Computed values

Calculations on AgInS2 (R-3m) with r2SCAN yield an ε$_{∞}$ of 9.45, an ionic dielectric constant ε$_{ion}$ of 15.2, an optical index n of 3.07, a double refraction of 0.008, a normal-incidence reflectance below the band gap of 0.259 and an α$_{e}$ of 14.1 Å³ per formula unit. As measured, AgInS2 (chalcopyrite, I-42d) has a refractive index of 2.5. Calculations on Fe$_{14}$O$_{15}$ (P-1, No. 2) with r2SCAN+U yield a vibrational free energy at 50 K of 55 meV per atom, a vibrational free energy at 100 K of 54 meV per atom, a vibrational free energy at 200 K of 45 meV per atom, a vibrational free energy at 298 K of 27 meV per atom, a vibrational free energy at 600 K of -65 meV per atom and a vibrational free energy at 1000 K of -244 meV per atom. Calculations on CeHf$_{3}$O$_{8}$ (P-1, No. 2) (at 300 K) with r2SCAN yield a median mean free path of heat-carrying phonons of 13 nm, a median speed of heat-carrying phonons of 2.5 km/s and a median relaxation time τ of the heat carriers of 5.3 ps. Calculations on RhOF (Pmmn) (at 300 K) with r2SCAN+rVV10 yield a phonon frequency below which 50% of the heat is carried of 125 cm^-1 and a phonon frequency below which 90% of the heat is carried of 218 cm^-1. With r2SCAN, we obtain for arsenopyrite-type RuSbTe a frequency of the most intense IR-active phonon of 212 cm^-1, a band strength A of the most intense IR absorption of 568 km/mol, a total intensity of the IR-active modes of 1661 km/mol and an ω$_{LO}$,max of 274 cm^-1. Calculations on electron transport in NbVO$_{5}$ (P4/nmm, No. 129) with r2SCAN + SOC yield a thermoelectric power at 600 K and a carrier density of 1e+18 cm⁻³ of -667 uV/K, a thermoelectric power at 600 K and a carrier density of 1e+19 cm⁻³ of -469 uV/K, a thermoelectric power at 600 K and a carrier density of 1e+20 cm⁻³ of -272 uV/K and a thermoelectric power at 600 K and a carrier density of 1e+21 cm⁻³ of -90 uV/K. Calculations on Sr$_{3}$In$_{5}$ (Cmcm, No. 63) with HSE06 + SOC yield an intrinsic carrier conc. (T = 300 K) of 2.2e+21 cm⁻³, an intrinsic carrier conc. (T = 600 K) of 2.2e+21 cm⁻³ and an intrinsic carrier conc. (T = 900 K) of 2.2e+21 cm⁻³. With r2SCAN + SOC, we obtain for Sb2SeS2 (C2/m) (remark: The undoped crystal's own electrons and holes change the coefficient by 10 μV/K or more up to 10¹⁸ per cm³ at 900 K, and the second set's often at heavier doping and lower temperature too. Those values hang on the gap, and on giving electrons and holes the same relaxation time. r2SCAN usually makes a gap too narrow. HSE06 gives these bands a gap of 1.36 eV) an undoped Seebeck coefficient α at 600 K (scattering rate ∝ DOS) of -544 uV/K and an undoped Seebeck coefficient α at 900 K (scattering rate ∝ DOS) of -432 uV/K. Calculations on Y$_{6}$PdBr$_{10}$ (P-1, No. 2) with r2SCAN+rVV10 yield a per-axis rms displacement of Y atoms from equilibrium at 298 K of 0.112 Å, a per-axis rms displacement of Pd atoms from equilibrium at 298 K of 0.095 Å and a per-axis rms displacement of Br atoms from equilibrium at 298 K of 0.146 Å. Calculations on Cu$_{4}$FeGe$_{2}$S$_{7}$ (C2, No. 5) with r2SCAN yield a vibrational free energy at 50 K of 39 meV per atom, a vibrational free energy at 100 K of 36 meV per atom, a vibrational free energy at 200 K of 19 meV per atom, a vibrational free energy at 298 K of -7 meV per atom, a vibrational free energy at 600 K of -129 meV per atom and a vibrational free energy at 1000 K of -349 meV per atom. With r2SCAN, we obtain for alpha-Gd$_{2}$S$_{3}$ (at 600 K) a wavenumber below which modes carry 50% of the heat in a polycrystal with 100 nm grains of 57 cm^-1 and a wavenumber below which modes carry 90% of the heat in a polycrystal with 100 nm grains of 133 cm^-1. With r2SCAN + SOC, we obtain for electron transport in HfZrO$_{4}$ (P2$_{1}$, No. 4) a thermoelectric power at 300 K and a carrier density of 1e+18 cm⁻³ of -710 uV/K, a thermoelectric power at 300 K and a carrier density of 1e+19 cm⁻³ of -512 uV/K, a thermoelectric power at 300 K and a carrier density of 1e+20 cm⁻³ of -319 uV/K and a thermoelectric power at 300 K and a carrier density of 1e+21 cm⁻³ of -149 uV/K.